crystal  method  result
SiBr3N(CH3)2/TiSi(210) adsorption system (Si-terminated surface, crystal axes chosen so that b < c < a)  rev-vdW-DF2  nearest-neighbour Br_ads–Ti_surf distance 2.76 Å; longest C-N bond length in the adsorbate 1.46 Å; r(N–Si) within the adsorbate 1.70 Å; longest Si-Br bond length in the adsorbate 2.30 Å
atomic Br on the mixed N/Ti-terminated TiN(100) surface  rev-vdW-DF2  nearest-neighbour Br_ads–Ti_surf distance 2.54 Å